Computed values

* orthorhombic TiAsTe [Immm]: r2SCAN+rVV10 heat of formation -0.8 eV per atom
* tetragonal Zr2AuIn2 [I4_1/amd]: DFT (r2SCAN) heat of formation -0.5 eV per atom
* HfMoCo4ZnAl [P4/mmm]: DFT (r2SCAN) heat of formation -0.3 eV per atom
* monoclinic Co2CuGe3 [P2_1]: DFT (r2SCAN) heat of formation 0.1 eV per atom
* AuCAs [Pm]: r2SCAN+rVV10 heat of formation 0.0 eV per atom
* rhombohedral CoIrO3 [R3c]: r2SCAN+U heat of formation -1.0 eV per atom
* rhombohedral GaAlO3 [R32]: DFT (r2SCAN) heat of formation -2.7 eV per atom
* hexagonal Zr2N [P6_3/mmc], no spin: DFT (r2SCAN) heat of formation -1.3 eV per atom
* rhombohedral MgV2S3 [R-3c]: DFT (r2SCAN) heat of formation -1.4 eV per atom
* cubic NiTe2 [Fd-3m]: r2SCAN+rVV10 heat of formation -0.2 eV per atom [observed: NiTe2 (P-3m1): formation enthalpy = -21 kcal/mol (298 K)]
* monoclinic NiFeO2(OH)2 [Cc]: r2SCAN+U heat of formation -1.2 eV per atom
* monoclinic K12BiInSn4O18 [Cm]: r2SCAN+rVV10 heat of formation -1.7 eV per atom
* HfB2O5 [P21/c]: PBE0 heat of formation -2.9 eV per atom
* monoclinic FeGa2S5 [P2/c]: r2SCAN+rVV10 heat of formation -0.5 eV per atom
* NiAs-type VS [P63/mmc], no spin: DFT (r2SCAN) heat of formation -1.0 eV per atom [observed: VS (B8, P63/mmc): formation enthalpy = -188 kJ/mol (298 K)]
* trigonal MnAuNbS4 [P3m1]: r2SCAN+rVV10 heat of formation -0.9 eV per atom
* orthorhombic CuBS2 [Pna2_1]: DFT (r2SCAN) heat of formation -0.4 eV per atom
* cubic Ta4H3 [I-43d]: DFT (r2SCAN) heat of formation -0.2 eV per atom
* triclinic Ag5S3 [P-1]: r2SCAN+rVV10 heat of formation -0.1 eV per atom
* MgNb [P-1]: DFT (r2SCAN) heat of formation 0.0 eV per atom
* Pd3B2 [Pmn21]: DFT (r2SCAN) heat of formation -0.2 eV per atom
* trigonal MnBe2Sb [P3m1]: r2SCAN+rVV10 heat of formation 0.0 eV per atom
* PaSc3Ir4Sb4 [P-43m]: DFT (r2SCAN) heat of formation -1.0 eV per atom
* rhombohedral Bi2Cu2Se5 [R-3m]: HSE06+D3 heat of formation -0.3 eV per atom